First-principles data

HSE06 on r2SCAN geometries gives an O atom (bonded to 2 Ga and 1 Zn; 3.19 Å from the defect) at an O vacancy (charge 0; the missing O was bonded to 1 Ga and 2 Zn; nearest metals Ga at 1.5 Å, Zn at 1.8 Å, Zn at 2.1 Å, Ga at 2.8 Å and Ga at 3.3 Å) in a-Ga-Zn-O (cation ratio Ga:Zn = 1:1) (remark: such values missed their lab check; a learned potential made the glass) a quadrupole coupling C_Q of ¹⁷O of -3.67 MHz.
LAK on r2SCAN geometries gives AlN (P63mc) at a doping level of 3.0×10²¹ cm⁻³ (6.25% substitution of Al by C) (neutral dopants in periodic images, cell of undoped host at r2SCAN, C_s, no SOC) (remark: not checked against measurements) a shift on doping of the lowest level into which the conduction band edge splits (majority spin) of -0.440 eV, a spectral weight of the lowest level into which the conduction band edge splits (majority spin) of 59 %, a shift on doping of the second-lowest level into which the conduction band edge splits (majority spin) of 0.492 eV, a spectral weight of the second-lowest level into which the conduction band edge splits (majority spin) of 14 %, a shift on doping of the third-lowest level into which the conduction band edge splits (majority spin) of 0.758 eV and a spectral weight of the third-lowest level into which the conduction band edge splits (majority spin) of 12 %.
HSE06 ΔSCF on r2SCAN geometries predicts that the vacancy–H complex (V_Mo–H_i) in 2H-molybdenum disulfide (2H polytype, at the measured lattice, charge -3, atom: S with 2 Mo at 2.35 to 2.36 Å, 2.5 Å from the defect) (remark: such values missed their lab check, which had only other elements; an unsure alignment) has a core-level S 2p binding-energy shift (relative to the perfect crystal) of -2.54 eV.
DD-PBE0 gives substitutional F at the O site in a-InGaZnO with In:Ga:Zn = 3:1:1 (where the host O had one 1.91 Å bond to Zn and two bonds to In of 2.02 and 2.03 Å) (remark: a learned potential made the glass; not checked against measurements; one site in one model) a Fermi level, counted upwards from the conduction band minimum, at which the ion takes two electrons and parts into a neutral O vacancy and a distant ion (charge +1) of 0.01 eV.
r2SCAN+rVV10 gives tetragonal (P42/nmc) Hf0.5Zr0.5O2 with Ba on 6.25% of the cation sites and W on 6.25% of the cation sites (stress-free, one quasi-random Hf14Zr14Ba2W2O64 cell) (remark: not checked against measurements; the tetragonal cell is distorted, and is tetragonal only on average) a Hill bulk modulus of 186 GPa and a Hill shear modulus of 53 GPa.
RPBE on r2SCAN+rVV10 geometries gives a wurtzite Al0.67Sc0.33N(0001) capacitor with short-circuited Mo(110) electrodes (8 cation planes thick, ordered alloy with zigzag chains of the rarer cation, bcc Mo strained to fit the film, abrupt single-domain model, with Pt in place of the metal of the electrode's first plane at its top interface, polarized toward the top interface) (remark: not checked against measurements; an electrode reconstructed) a shift of the top interface's electron barrier from the unmodified interface's of 0.17 eV.
ωB97M-V/C-PCM//B3LYP-D4 gives the aqueous cleavage of the Sn-O bond of Sn(OH)3-OSn(OH)3 (a cluster model of SnO2) by H3PO4 (no further explicit waters, etchant at 1 mol/L, a path on which the metal first binds the new group) (remark: this method missed its lab check; in ωB97M-V/SMD it lies below a neighboring minimum, so is no barrier from that side; includes the metal's uptake of water; the metal may hold too few waters; forms with a further bridge, which can be much lower, were left out) a Gibbs energy of the fourth transition state relative to the separated reactants (Sn-O breaks, 25 °C) of -0.3 kJ/mol.
RPBE//rev-vdW-DF2 gives the reaction SiH3N(CH3)2* → N(CH3)2* + SiH3* on Si-terminated TaSi2(10-12) precovered with 7.9 CH3O per nm² (1.53 nm² cell) (remark: the layer has a lower arrangement that the search missed; the surface itself rearranges; counts from the reactant's rearranged layer; the top may be too high, as its layer is in a higher form than the reactant's; the search may have missed a lower arrangement of the layer; may include a further rebuilding of the surface; only an estimate, as no saddle converged) an energy of the transition state relative to the gas-phase reactant of 3.10 eV.
DFT-r2SCAN gives the B–Si complex (B_N–Si_B) in h-boron nitride (space group No. 194) (using measured cell parameters, net charge +1) (remark: such values missed their lab check) an initial-state N 1s binding-energy shift from the perfect crystal (one atom 3.9 Å from the defect's centre) of 1.09 eV.
r2SCAN+rVV10 predicts that monolayer SnSe2 on a polar monolayer of CuBiP2Se6 (√3×√3 on 1×1 cells, rotated by 30°, the polar layer strained to fit, the polar layer's dipole away from SnSe2, which lies on its side without the Cu) (remark: not checked against measurements) has an interlayer binding energy of 15.84 meV/Å², an interlayer spacing between the facing atomic planes of 3.190 Å, an electrostatic potential step (vacuum above minus below) of -0.392 V and an electron transfer from the polar layer to SnSe2 of 3.74 ×10¹² cm⁻².
detailed balance with unit sticking on r2SCAN+rVV10//rev-vdW-DF2 predicts that CF4/Pt(111) (remark: the same calculation in rev-vdW-DF2 missed its lab check on binding energies) has a log10 of the desorption rate constant in s⁻¹ (200 °C) of 12.3, a log10 of the desorption rate constant in s⁻¹ (300 °C) of 12.6 and a log10 of the desorption rate constant in s⁻¹ (400 °C) of 12.8.
HSE06 on r2SCAN geometries predicts that an extra Rh atom in amorphous SiO2 with one OH group to six Si (Fermi level at mid-gap) (remark: not checked against measurements; the glass is a bond-switching model) has a most stable charge state of 1 e.